First-principles data

few-layer WSe2 (N = 4) with AbA BaB AbA BaB stacking order, stacking listed bottom to top, anions in uppercase by HSE06 on r2SCAN+rVV10 geometries (remark: not checked against measurements) → layer 1 character of the conduction-band minimum (bottom layer = 1) 14 %, layer 2 character of the conduction-band minimum (bottom layer = 1) 36 %, layer 3 character of the conduction-band minimum (bottom layer = 1) 36 %, layer 4 character of the conduction-band minimum (bottom layer = 1) 14 %
Ru(0001), with a quarter layer of O in hcp hollows (2×2), O atom (in C5O5W; bonded to C, and to Ru of the surface; one of 2 alike) of reacted W(CO)6 (split into C5O5W (on Ru) and CO (on Ru)), coverage 0.99 per nm² by PBEsol ΔSCF on r2SCAN+rVV10 geometries (remark: its lab check passed, but had no case like this; other products may be lower) → O 1s binding energy (referenced to the Fermi level, calibrated to one measured line) 531.47 eV
chlorine substituting for oxygen in amorphous indium gallium zinc oxide (In:Ga:Zn = 4:2:3), for E_F at the conduction band minimum and ½Cl2 and ½O2 reservoirs, at the oxygen site formerly bound to indium at 2.05, 2.10 and 2.11 Å by DD-PBE0 (remark: a learned potential made the glass; not checked against measurements; one site in one model; includes a lasting rearrangement of the glass) → formation energy of the defect in the -1 charge state 3.00 eV
Mn at the Σ13 (510)[001] symmetric tilt grain boundary in fcc Cu, most stable site, one solute atom per 0.98 nm² by DFT (r2SCAN) → distance between the manganese solute and its closest copper neighbor 2.64 Å, Bader charge of solute Mn 0.83 e, Hirshfeld magnetic moment of the Mn solute 4.23 μ_B, V_Voronoi of the Mn solute 15.1 Å3
low-density amorphous InGaZnO4 (5.53 g/cm³), O atom (neighbours Ga at 1.93 Å (which has 4 O), Zn at 2.01 Å (4 O), Zn at 2.08 Å (4 O), In at 2.18 Å (5 O); 2.56 Å from the defect) at an O vacancy holding two H (charge 0; as two H on metals; the missing O was bonded to 3 In and 1 Ga; nearest metals Ga at 1.9 Å, In at 2.3 Å, In at 2.4 Å, In at 2.8 Å and In at 3.6 Å) by LAK on r2SCAN geometries (remark: such values missed their lab check; a learned potential made the glass; includes a lasting rearrangement of the glass; the sign means little, as η is near 1) → nuclear quadrupole coupling constant C_Q of ¹⁷O -2.30 MHz, quadrupolar asymmetry 0.91
surface reaction SiClF2* → SiF2* + Cl* on the Si-terminated IrSi(011) surface (axes b < a < c) by optB88-vdW//rev-vdW-DF2 (remark: not checked against measurements) → reaction energy E_rxn, non-interacting separate adsorbates -0.50 eV
CH2CCHCCH* → CHCCHCCH* + H* on Al/Ir-terminated IrAl(110) by rev-vdW-DF2 (remark: this method missed its lab check) → activation energy from the adsorbed reactant 0.53 eV, transition-state energy referenced to the vapor-phase reactant -3.11 eV
amorphous In-Ga-Zn-O (In:Ga:Zn = 2:1:1), Ga atom (bonded to 5 O at 1.87 to 2.02 Å), quenched, defect-free, sample ID 3 by LAK on r2SCAN geometries (remark: such values missed their lab check; a learned potential made the glass; the sign means little, as η is near 1) → ⁷¹Ga quadrupolar coupling constant C_Q 16.9 MHz
Si(OH)3-OB(OH)2 + HF2⁻ reaction in water (Si–O cleavage, borosilicate glass cluster model), microsolvated by 3 extra waters, 1 mol/L etchant, associative route by LC-ωPBE-D3(BJ)/SMD//B3LYP-D4 (remark: this method missed its lab check) → largest free energy barrier at 25 °C measured from the reactants or any preceding minimum 44.5 kJ/mol, log₁₀(k_TST/s⁻¹) per bond (25 °C, [etchant] = 1 M) 5.0
clean Si(001)-(2×1) surface, reaction SnH4(g) → SnH3* + H* (dissociative adsorption) at neighbouring atoms of two dimers in one row (bare Si and bare Si), cell cross-section 2.36 nm² parallel to the surface by r2SCAN+rVV10 (remark: a state with two lone dangling bonds may have a lower, spin-polarized form) → new Sn-Si bond length in the product 2.57 Å, new H-Si bond length in the product 1.49 Å
an isolated pair of neutral Zn and Bi atoms, lowest electronic state found, relative to the separate atoms by scalar-relativistic ωB97M-V (remark: not checked against measurements; lacks spin-orbit coupling, which matters here) → interatomic potential energy U(r) at r = 1.1 Å 132.4 eV, interatomic potential energy U(r) at r = 1.2 Å 84.34 eV, interatomic potential energy U(r) at r = 1.3 Å 54.26 eV, interatomic potential energy U(r) at r = 1.4 Å 35.25 eV, interatomic potential energy U(r) at r = 1.5 Å 23.03 eV, interatomic potential energy U(r) at r = 1.6 Å 15.07 eV
decomposition of adsorbed SiH2N(C(CH3)(NCH3))(CH3) to adsorbed N,N'-dimethylacetamidinate and adsorbed SiH2 over the Co/Si-terminated (100) surface of CoSi, Me-amd: N,N'-dimethylacetamidinate by r2SCAN+rVV10//rev-vdW-DF2 (remark: not checked against measurements; the slab's lower magnetic state isn't used) → reaction energy E_rxn, non-interacting separate adsorbates -0.35 eV
a-In-Zn-O (cation ratio In:Zn = 1:1), O atom (neighbours Zn at 1.91 Å (which has 4 O), Zn at 1.93 Å (3 O), In at 2.19 Å (5 O), In at 2.41 Å (6 O); 3.43 Å from the defect) at an O vacancy (charge +2; the missing O was bonded to 2 In and 1 Zn; nearest metals In at 2.0 Å, In at 2.1 Å, Zn at 2.8 Å, Zn at 3.3 Å and Zn at 3.5 Å), broadening = 1 eV, energy calibrated to expt. ZnO peak by r2SCAN with half a core hole (remark: such values missed their lab check; a learned potential made the glass) → O K-edge absorption onset at a cross section of 0.25 Mb 531.36 eV, spectral centroid E_c of the oxygen K-edge absorption in the range 528 to 548 eV 538.41 eV, O K-edge XAS peak position (1st of 3 peaks) 533.9 eV, position of the 2nd of 3 oxygen K-edge absorption peaks 536.9 eV, O K-edge XAS peak energy E_peak (3rd of 3) 539.4 eV
Lu3Ni7B2 (space group P6_3/mmc), cell and coordinates from the r²SCAN meta-GGA by hybrid DFT (HSE06) → Sharvin conductance per unit area through the (0001) plane 0.504 ×10¹⁵ S/m², Sharvin conductance per unit area through the (10-10) plane 0.301 ×10¹⁵ S/m², Sharvin conductance per unit area through the (11-20) plane 0.304 ×10¹⁵ S/m², Sharvin conductance per unit area through the (10-11) plane 0.333 ×10¹⁵ S/m²
pair of neutral V and Ga atoms in vacuum, lowest electronic state found, relative to the separated-atom limit by scalar-relativistic r2SCAN (remark: not checked against measurements; r2SCAN's free V atom has a configuration that isn't the lowest in CCSD(T)) → interatomic potential energy U(r) at r = 0.9 Å 148.4 eV, interatomic potential energy U(r) at r = 1 Å 94.47 eV, interatomic potential energy U(r) at r = 1.1 Å 59.90 eV, interatomic potential energy U(r) at r = 1.2 Å 38.35 eV, interatomic potential energy U(r) at r = 1.3 Å 24.91 eV, interatomic potential energy U(r) at r = 1.4 Å 16.20 eV
the gas-phase dissociative ionization e⁻ + C2H3F → CH2=CF + H⁺ + 2 e⁻, parent molecule: fluoroethylene by B2GP-PLYP-D3(BJ)//ωB97X-D3(BJ) (remark: this method's mean absolute error is over its lab check's limit) → thermochemical reaction threshold ΔE(0 K) 18.31 eV
ionizing collision of an electron with a free LaCl2I molecule producing LaClI + Cl⁺ + 2e by r2SCAN-D4//ωB97X-D3(BJ) (remark: not checked against measurements) → thermochemical reaction threshold ΔE(0 K) 18.28 eV
single Re atom on free-standing monolayer 1H-TaS2 with a single Ta vacancy by rev-vdW-DF2 (remark: the same calculation in r2SCAN+rVV10 missed its lab check; a second code binds it more weakly) → −ΔE_ads at the most stable site, relative to the free atom 12.70 eV
amorphous SiBCN with 8 at.% H (Si28B24N54C8H10 model), one HF molecule by r2SCAN+rVV10 (remark: not checked against measurements; the glass is a bond-switching model; for the intact gas, which may also react with the glass) → insertion energy at the most favorable site (from the gas phase, negative when bound, median across 5 cells) -0.78 eV, ΔE_sol with ZPE (most stable site, relative to the free gas, < 0 if bound, median of 5 cells) -0.72 eV
rock-salt ZrN(001) / bcc Mo(110) junction, bottom-to-top order, 4:6 surface-cell match, maximum strain 1.5%, 11° twist between close-packed rows of successive crystals by DFT-PBEsol (remark: the same calculation in r2SCAN missed its lab check; an idealized interface) → adhesion work W_a of Mo on underlying ZrN 2.53 J/m2
pristine W(110), reaction HfCpCl3 → Hf(C5H5)Cl2* + Cl* (HfCpCl3 = trichloro(cyclopentadienyl)hafnium) at a full inhibitor layer of aniline (bound by aniline → C6H6N* + ½ H2; 2.0 per nm²), less one molecule per cell,, 10 Pa gas pressure, 1.48 nm² cell by transition-state theory on optB88-vdW//r2SCAN+rVV10 (remark: not checked against measurements; an upper limit; with estimated vibrations) → lg(r_net / s⁻¹) per site, competing pathways excluded, T = 150 °C 4.1, lg(r_net / s⁻¹) per site, competing pathways excluded, T = 250 °C 4.1, lg(r_net / s⁻¹) per site, competing pathways excluded, T = 350 °C 4.0
unimolecular decomposition BH(PH3)⁻ → H⁻ + B(PH3) in vacuum by ωB97M-V//ωB97X-D3(BJ) (remark: not checked against measurements; a ground state's spin is unsure) → reaction energy for dissociation at 0 K 3.52 eV
gas-phase dissociative ionization e⁻ + ZnMe(SH) → ZnMe⁺ + SH + 2 e⁻ by CCSD(T)//ωB97X-D3(BJ) (remark: not checked against measurements) → thermochemical reaction threshold ΔE(0 K) 11.01 eV
initially bare m-HfO2(-111) at an oxygen replacement density of 5.3 nm⁻², with 2 F taking the place of each O, simulation cell with a 1.31 nm² cross-section parallel to the surface by r2SCAN+rVV10 (remark: from a provisional projection) → mean F-Hf ICOHP for added fluorine bonded to 2 Hf -3.94 eV, ⟨ICOBI⟩(F–Hf), added F, CN_Hf = 2 0.41